{"compound": "SnGe₁₁Si₂", "space_group": "#8", "system": "neutral native Si interstitial (Siᵢ), supercell size: 42 atoms", "method": "SOGGA11", "calculated gap between filled and empty levels [eV]": 0.000}
{"compound": "Cs₂CrF₆", "space_group": "#225", "system": "(110) surface, 6.3-Å-thick slab", "method": "N12-SX", "largest spin moment on one atom [μB]": 1.808}
{"compound": "Y₂NiZn", "space_group": "#123", "method": "HISS", "calculated band gap [eV]": 0.0}
{"compound": "Sc4As3Te", "space_group": "Cmmm", "system": "S substituting for Te, 1 in 4", "method": "PET-MAD-S 1.6 (machine-learned potential)", "substitution energy [eV]": -1.5}